[HISS] HfSiO4 [I41/amd], Sn on Hf's site, net spin 1 μB at charge +1 and 0 μB at charge 0 (remark: such barriers missed their lab check, and real ones can be far lower): classical barrier for hole capture at charge state 0 (configuration-coordinate diagram) = 0.18 eV
[r2SCAN on PBEsol geometries] amorphous Ni54Al36N10 (a-Ni54Al36N10), liquid-quenched, initial magnetic moments all aligned (remark: this functional tends to overestimate metals' moments; a learned potential made the glass): density of states at the Fermi level = 0.51 states/(eV atom)
[rev-vdW-DF2] Al(C2H5)2Cl(ads) → Al(C2H5)Cl(ads) + C2H5(ads) on Al/Cu-terminated θ CuAl2(101) (remark: this method puts whole depositions too far uphill): reaction energy with each species adsorbed separately = 0.02 eV
[DFT (r2SCAN)] a-InGaZnO4, In atom (neighbours O at 2.13, 2.14 and 2.32 Å; nearest metal Zn at 2.88 Å; 2.36 Å from the defect) with the most spin in its sphere at an O vacancy holding one H (charge 0; as H on metal; the missing O was bonded to 3 In and 1 Zn; nearest metals Zn at 1.8 Å, In at 2.2 Å, In at 2.4 Å, In at 2.4 Å and Ga at 3.7 Å) (remark: not checked against measurements; a learned potential made the glass; it may ionize in a larger cell; this method's Ga and In couplings were 30 to 70% too small in two measured radicals; the isotropic part lacks core polarization; this form is never the stable one in HSE06): isotropic hyperfine constant A_iso of ¹¹⁵In = 6283 MHz, ¹¹⁵In hyperfine interaction along the principal axis of weakest coupling = 6227 MHz, principal hyperfine parameter Aii of ¹¹⁵In (second largest in magnitude) = 6229 MHz, ¹¹⁵In HFCC (largest-magnitude principal component) = 6391 MHz
[RPBE] diffusion of the pair of substitutional Cu and a vacancy on Ni sites in bulk NiAl (remark: the same calculation in r2SCAN missed its lab check): diffusion barrier = 2.40 eV
[r2SCAN+rVV10] a free-standing (11-20) film of 6 cation layers cut from α (corundum, R-3c) Al2O3, indexed on a 4.8 × 4.8 × 13.0 Å cell, with 1 × (3 O replaced by 2 N) on each face per 36 Å² cell (remark: not checked against measurements): surface stress component parallel to the 5.12 Å lattice vector (positive = tensile) = 0.27 N/m, surface stress perpendicular to the 5.12 Å cell edge (tensile positive) = 6.09 N/m, surface shear stress magnitude along the 5.12 Å cell vector = 1.33 N/m
[r2SCAN with HSE06 band edges] ZrSiO4 [I41/amd], Li on Zr's site, in the growth that favours it most, with chemical potentials relative to the elements of -3.11 eV for Li and -9.26 eV for Zr (remark: an unsure finite-size correction; not checked against measurements): defect formation energy at the valence band maximum (q = -3) = 11.73 eV
[rev-vdW-DF2] CCCH2CH2C(O)O adsorbed on the Ir(100) surface (remark: this method missed its lab check): ΔE_form with CH4, H2O and H2 gases as the energy reference = 4.44 eV
[r2SCAN+rVV10] single Nb adatom at an A step (with a square microfacet) of Ag(111) (remark: this method missed its lab check on metal adatoms; one such structure, met by chance): E_ads relative to the isolated atom, incorporated or surface-restructured configuration = -4.014 eV
[DFT (r2SCAN)] silicon vacancy near the interface of HfO2/SiO2 on the (110) surface of Si, on the Si side, 2.8 Å from interface 1 (SiO2 on the top (110) face of Si), site with 4 Si nearest neighbors (remark: one site in one model; includes a wider rearrangement of the stack; the same calculation in HSE06 missed its lab check): effective electron correlation energy, U_eff, of the defect in charge state 0 = 1.60 eV
[DFT (r2SCAN)] amorphous 1:4:1 indium-gallium-zinc oxide, O atom (bonded to 1 In and 2 Ga at 1.88 to 2.17 Å), defect-free, melt-quenched sample 7 (remark: such values missed their lab check; a learned potential made the glass): ¹⁷O QCC (C_Q) = 5.38 MHz, EFG tensor asymmetry = 0.49
[r2SCAN molecular dynamics] (2×1)-reconstructed silicon (100) surface with one chlorine atom bonded to each dimer atom, one impact of a neutral 25 eV Xe atom, impinging along the normal, aimed 0.1 Å from the highest Si, with the line 0.75 Å from an Cl atom 1.9 Å over the top and 0.10 Å from an Si atom in the top level, surface at 0 K, depths below the host's highest atom (above it negative) (remark: one trajectory, not a mean): potential energy change at 621.2 fs = 8.57 eV
[DFT (r2SCAN)] Si-doped antipolar orthorhombic Pbca Hf0.25Zr0.75O2 with 6.25% of the cation sites occupied by Si, 0 GPa, Zr23Hf7Si2O64 quasirandom supercell, single configuration (remark: not checked against measurements): smallest of the three pseudocubic lattice parameters = 5.019 Å, middle pseudocubic lattice parameter = 5.087 Å, longest edge of the pseudocubic cell = 5.218 Å
[PBEsol on r2SCAN+rVV10 geometries] substrate-free brookite-type TiO2 film ((010) orientation, 6 cation layers), planes indexed using lattice constants 9.2, 5.4, 5.1 Å, after adsorption of 5 H2O on each face of the 47 Å² cell (remark: not checked against measurements; these methods wrongly put other TiO2 phases below rutile): formation energy from bulk rutile (P42/mnm) and free H2O molecules at 0 K = -204.6 meV per cation, E_bulk(parent crystal) − E_bulk(rutile, P42/mnm) = -41.9 meV per cation
[r2SCAN molecular dynamics] Si0.5Ge0.5(100)-(2×1), with one H on each dimer atom, then modified (added HCl: 2.4 per nm²), recoil ejection of H from the surface, kick along the outward normal to the H atom, which has 1 H-Ge bond to the surface and lies 1.84 Å below the highest atom, 1.22 nm² cell at 0 K (remark: not checked against measurements; from the kinematics of one elastic head-on hit from behind, so not a sputtering threshold): min. He ion impact energy for threshold recoil = 5.03 eV, min. Ne ion impact energy for threshold recoil = 17.9 eV, min. Ar ion impact energy for threshold recoil = 33.7 eV, min. Kr ion impact energy for threshold recoil = 68.9 eV, min. Xe ion impact energy for threshold recoil = 107 eV, minimum electron kinetic energy needed to reach the recoil threshold = 1.49 keV
[ωB97M-V//r2SCAN+rVV10] adsorbate-free GaN(11-20), neutral P atom on N's site, 1.14 nm² supercell (remark: r2SCAN+rVV10 missed its lab check): E_seg from atomic layer 5 to the outermost atomic layer (negative if favourable) = -2.67 eV, layer-5-to-layer-2 segregation energy, counting atomic layers (negative means favourable) = -0.37 eV, third-atomic-layer segregation energy referenced to the fifth atomic layer (negative if exothermic) = -0.25 eV, E_seg(5→4) (negative = favourable) = -0.05 eV
[rev-vdW-DF2] SiH3Cl* → SiH2Cl* + H* over Si-terminated TaSi2(10-12) in the presence of 3.9 N(CH3)2 per nm², supercell area of 1.53 nm² (remark: the saddle has no imaginary mode on a rigid slab; the layer rearranges into a higher form than its reference, and a lower one may exist): TS Si···H distance (bond cleavage) = 2.37 Å, q_ads(TS), net Bader charge = -0.93 e, ZPE difference between transition state and initial state = -0.08 eV
[PBE0-D3(BJ)//ωB97X-D3(BJ)] reactant complex of the gas-phase ligand exchange MoOF4 + Al(N(CH3)2)3 → MoO(N(CH3)2)F3 + Al(N(CH3)2)2F, spin multiplicity 1 (remark: not checked against measurements): ΔH_298 with respect to the isolated reactants = -96.8 kJ mol⁻¹
[HSE06 on r2SCAN geometries] amorphous In-Zn oxide (In:Zn = 5:1), O atom (bonded to 3 In; 3.72 Å from the defect) at an O vacancy (charge 0; the missing O was bonded to 3 In; nearest metals In at 1.8 Å, In at 1.9 Å, In at 2.4 Å, Zn at 3.0 Å and In at 3.8 Å) (remark: such values missed their lab check; a learned potential made the glass): ¹⁷O QCC (C_Q) = 5.08 MHz
[r2SCAN+rVV10] BMe3 adsorbed on bare monoclinic HfO2(-111), coverage 0.76 per nm², intact (remark: not checked against measurements): E_ads (negative for stable adsorption) = -1.38 eV
[PBE0-D3(BJ) on r2SCAN+rVV10 geometries] amorphous LaAlO3, reaction La-O + H2 → La-H + H-O of one molecule with one La-O bond, at one 2.79 Å bond picked for a low transition state, with the attacked La bonded to 6 O, and the leaving O to 4 La at angles of 87°, 127° and 130° to the bond (remark: a learned potential made the glass; the attacked bond doesn't fully break): computed transition-state band gap at Γ = 6.16 eV, computed HOMO–LUMO gap of the product cell at Γ = 6.16 eV
[LAK on r2SCAN geometries] a-InGaO (In:Ga = 2:1), In atom (bonded to 4 O; to 5 O without the defect; 2.57 Å from the defect) at an O vacancy holding two H (charge +2; as one H on metal and a hydroxyl; the missing O was bonded to 4 In; nearest metals In at 2.1 Å, In at 2.2 Å, In at 2.5 Å, In at 2.6 Å and Ga at 3.6 Å) (remark: such values missed their lab check, which had only other elements; a learned potential made the glass; the sign means little, as η is near 1): indium-115 quadrupolar coupling C_Q = -261 MHz
[CCSD(T)//ωB97X-D3(BJ)] electron-induced dipolar dissociation of gaseous In(SiCl3)Cl2 into Cl⁻ and In(SiCl3)Cl⁺ (remark: not checked against measurements): thermodynamic threshold energy at 0 K = 7.37 eV
[r2SCAN molecular dynamics] initially clean Cu(111) surface with H at a coverage of 6.1 × 10¹⁴ cm⁻², recoil ejection of CuH from the surface, CuH kicked as a unit along the outward surface normal, shared ligands included, 9 Cu-Cu, 1 Cu-H and 2 H-Cu surface bonds, Cu 0.94 Å below the topmost atom, 0.66 nm² supercell, T = 0 K, one 5.365 eV recoil trajectory, fragment taken as the kicked atoms with whatever ligands clung to them, less any lost: magnetization inside the outgoing fragment's atomic spheres at 134.82 fs = 0.24 Bohr magnetons, magnetization inside the outgoing fragment's atomic spheres at 178.82 fs = 0.30 Bohr magnetons